Formula & Space group & Case & Method & Remark & Result \\
\hline
InNi8CuSn2 & P3m1 & - & DFT (PBEsol) & - & density of states within about 0.4 eV of the Fermi energy 0.865 states/eV per atom \\
FeAlSn & I4mm & under biaxial strain of +1.5% in the (001) plane & SOGGA11 & - & volume 16.7 A^3/atom \\
Sr5PbTe6 & P-31m & - & DFT (r2SCAN) & - & formation energy per atom -1.72 eV atom⁻¹ \\
BiVCl6 & R-3 & +1% uniaxial strain along [0001] & BEEF-vdW & - & maximum site-projected spin moment 1.860 μ_B; strain energy 0.270 meV atom⁻¹; σ (uniaxial, tension positive) 0.372 GPa \\
Y4AuHg & P4/mmm & - & DFT (r2SCAN) & - & formation energy per atom -0.48 eV atom⁻¹ \\
SrSn2NiF8 & P2/m & fixed SrCo2NiF8 cell & hybrid DFT (HSE06) & - & hole effective mass (harmonic mean over directions) 1.184 m₀; maximum site-projected spin moment 1.750 μ_B \\
Ag2ZnGeTe4 & I-42m & - & BEEF-vdW & - & formation energy per atom -0.15 eV atom⁻¹ \\
Al3P2As & P3m1 & at p = 4 GPa & B3PW91 & - & calculated minimum direct energy gap 3.738 eV \\
Be2Zn2STe3 & Pmm2 & at p = 0.5 GPa & hybrid DFT (HSE06) & - & calculated band gap 2.37 eV \\
Rb2ZnHgF6 & Fm-3m & - & DFT (PBEsol) & - & formation energy per atom -2.26 eV atom⁻¹ \\
PdNi6Cu2In3 & P3m1 & - & DFT (r2SCAN) & doubtful: it includes the strain energy of another functional's geometry & formation energy per atom 0.01 eV atom⁻¹ \\
MgCd3Se4 & R3m & - & TASK & - & calculated band gap 2.34 eV \\
AgIn2AsSe2 & I-4m2 & - & DFT (PBEsol) & - & volume 27.7 A^3/atom \\
Ba3GeO & Pm-3m & - & DFT (PBEsol) & - & polycrystalline longitudinal elastic wave velocity v_l 3.748 km s⁻¹; polycrystalline transverse sound velocity 2.200 km s⁻¹; θ_D^el 234.1 K \\
RbKZnTe & F-43m & - & AM05 & - & volume 34.7 A^3/atom \\
RuIn3 & P42/mnm & (110)-plane biaxial strain: +3%, cell clamped out of plane & PBEsol+DMFT & - & largest local d moment surviving at long times in the paramagnet 0.050 μ_B; maximum instantaneous local moment of a d shell 1.468 μ_B \\